Calculated properties

## monoclinic IrO2F [#9], calculated at 600 K
DFT-r2SCAN results
median mean free path (MFP) of heat-conducting phonons: 26 nm
median vg (heat carriers): 3.3 km/s
median τph (heat carriers): 7.4 ps

## Ti2AlC MAX phase, calculated at 300 K
DFT-r2SCAN results
median mean free path (MFP) of heat-conducting phonons: 50 nm
median vg (heat carriers): 3.6 km/s
median τph (heat carriers): 13 ps

## Sr3Lu4O9 [R3], at 300 K
DFT-r2SCAN results
median mean free path (MFP) of heat-conducting phonons: 79 nm
median vg (heat carriers): 2.6 km/s
median τph (heat carriers): 20 ps

## monoclinic Na2MgSiO4 [#7], calculated at 300 K
DFT-r2SCAN results
median mean free path (MFP) of heat-conducting phonons: 47 nm
median vg (heat carriers): 3.7 km/s
median τph (heat carriers): 11 ps

## tetragonal AlN (aluminium nitride) [#136], calculated at 300 K
DFT-r2SCAN results
median mean free path (MFP) of heat-conducting phonons: 300 nm
median vg (heat carriers): 5.9 km/s
median τph (heat carriers): 42 ps

## monoclinic NaErO2 [#15], calculated at 600 K
DFT-r2SCAN results
median mean free path (MFP) of heat-conducting phonons: 20 nm
median vg (heat carriers): 3.0 km/s
median τph (heat carriers): 6.7 ps

## patronite vanadium tetrasulphide, calculated at 600 K
r2SCAN+rVV10 results
median mean free path (MFP) of heat-conducting phonons: 17 nm
median vg (heat carriers): 3.4 km/s
median τph (heat carriers): 4.9 ps

## L12 Ni3Sn [Pm-3m], at 600 K
DFT-r2SCAN results
median mean free path (MFP) of heat-conducting phonons: 5.5 nm
median vg (heat carriers): 2.5 km/s
median τph (heat carriers): 2.2 ps

## monoclinic Cu2HgSnTe3S [#8], calculated at 300 K
r2SCAN+rVV10 results
median mean free path (MFP) of heat-conducting phonons: 60 nm
median vg (heat carriers): 1.6 km/s
median τph (heat carriers): 38 ps

## perovskite SrIrO3, calculated at 300 K
DFT-r2SCAN results
median mean free path (MFP) of heat-conducting phonons: 19 nm
median vg (heat carriers): 2.6 km/s
median τph (heat carriers): 6.3 ps

## CaBe2N2 [I4/mcm], at 300 K
DFT-r2SCAN results
median mean free path (MFP) of heat-conducting phonons: 12 nm
median vg (heat carriers): 5.0 km/s
median τph (heat carriers): 3.0 ps

## SrY2S4 [Pnma], at 300 K
DFT-r2SCAN results
median mean free path (MFP) of heat-conducting phonons: 25 nm
median vg (heat carriers): 2.6 km/s
median τph (heat carriers): 7.8 ps

## orthorhombic NaYbSiO4 [#62], calculated at 300 K
DFT-r2SCAN results
median mean free path (MFP) of heat-conducting phonons: 44 nm
median vg (heat carriers): 2.8 km/s
median τph (heat carriers): 15 ps

## trigonal CoTiTeO6 [#163], calculated at 600 K
r2SCAN+U results
median mean free path (MFP) of heat-conducting phonons: 12 nm
median vg (heat carriers): 3.3 km/s
median τph (heat carriers): 3.6 ps

## monoclinic Pd2SnO6 [#12], calculated at 300 K
r2SCAN+rVV10 results
median mean free path (MFP) of heat-conducting phonons: 77 nm
median vg (heat carriers): 4.2 km/s
median τph (heat carriers): 16 ps

## trigonal ordered HfSe0.5S1.5 [#164], calculated at 600 K
r2SCAN+rVV10 results
median mean free path (MFP) of heat-conducting phonons: 42 nm
median vg (heat carriers): 2.6 km/s
median τph (heat carriers): 19 ps

## tetragonal Gd2Pd2O5 [#84], calculated at 300 K
DFT-r2SCAN results
median mean free path (MFP) of heat-conducting phonons: 59 nm
median vg (heat carriers): 3.0 km/s
median τph (heat carriers): 18 ps

## trigonal InSnSe [#164], calculated at 600 K
r2SCAN+rVV10 results
median mean free path (MFP) of heat-conducting phonons: 15 nm
median vg (heat carriers): 1.5 km/s
median τph (heat carriers): 9.1 ps

## orthorhombic La4N2S3 [#58], calculated at 300 K
DFT-r2SCAN results
median mean free path (MFP) of heat-conducting phonons: 26 nm
median vg (heat carriers): 2.3 km/s
median τph (heat carriers): 11 ps

## zircon-type thorium orthogermanate, calculated at 600 K
DFT-r2SCAN results
median mean free path (MFP) of heat-conducting phonons: 25 nm
median vg (heat carriers): 2.8 km/s
median τph (heat carriers): 7.7 ps

## tetragonal Na2ZnGe2Se6 [#140], calculated at 300 K
r2SCAN+rVV10 results
median mean free path (MFP) of heat-conducting phonons: 14 nm
median vg (heat carriers): 1.7 km/s
median τph (heat carriers): 6.5 ps

## CaMg5P4 [P-3m1], at 300 K
DFT-r2SCAN results
median mean free path (MFP) of heat-conducting phonons: 15 nm
median vg (heat carriers): 3.9 km/s
median τph (heat carriers): 3.0 ps

## monoclinic K2Na2CeO4 [#12], calculated at 600 K
DFT-r2SCAN results
median mean free path (MFP) of heat-conducting phonons: 13 nm
median vg (heat carriers): 2.9 km/s
median τph (heat carriers): 3.9 ps

## orthorhombic Sr2YMnS5 [#36], calculated at 600 K
DFT-r2SCAN results
median mean free path (MFP) of heat-conducting phonons: 6.6 nm
median vg (heat carriers): 2.2 km/s
median τph (heat carriers): 2.4 ps

## orthorhombic La5B4N9 [#57], calculated at 300 K
DFT-r2SCAN results
median mean free path (MFP) of heat-conducting phonons: 26 nm
median vg (heat carriers): 2.8 km/s
median τph (heat carriers): 7.1 ps

## MAX-phase Ti2GaN, calculated at 300 K
DFT-r2SCAN results
median mean free path (MFP) of heat-conducting phonons: 38 nm
median vg (heat carriers): 3.7 km/s
median τph (heat carriers): 11 ps

## tetragonal CuIn5Se4S4 [#111], calculated at 300 K
r2SCAN+rVV10 results
median mean free path (MFP) of heat-conducting phonons: 54 nm
median vg (heat carriers): 1.7 km/s
median τph (heat carriers): 29 ps

## tetragonal Ta3B2 [#127], calculated at 600 K
DFT-r2SCAN results
median mean free path (MFP) of heat-conducting phonons: 130 nm
median vg (heat carriers): 2.3 km/s
median τph (heat carriers): 56 ps

## tetragonal BaAg2Hg2O4 [#125], calculated at 300 K
DFT-r2SCAN results
median mean free path (MFP) of heat-conducting phonons: 18 nm
median vg (heat carriers): 1.4 km/s
median τph (heat carriers): 11 ps

## rhombohedral CdAl4Sb4S [#160], calculated at 300 K
r2SCAN+rVV10 results
median mean free path (MFP) of heat-conducting phonons: 93 nm
median vg (heat carriers): 2.2 km/s
median τph (heat carriers): 45 ps

## tetragonal CoFeAlO4 [#91], calculated at 300 K
r2SCAN+U results
median mean free path (MFP) of heat-conducting phonons: 170 nm
median vg (heat carriers): 4.3 km/s
median τph (heat carriers): 27 ps

## monoclinic SrCaMgSi2O7 [#4], calculated at 300 K
DFT-r2SCAN results
median mean free path (MFP) of heat-conducting phonons: 2.0 nm
median vg (heat carriers): 2.7 km/s
median τph (heat carriers): 0.86 ps